Co1 Mo6 Rh1 (Pm-3, cubic) by LDA (remark: doubtful: it includes the strain energy of another functional's geometry) → Mo3Rh–Mo3Co mixing energy (Pm-3n endmembers as reference) 8.016 meV/atom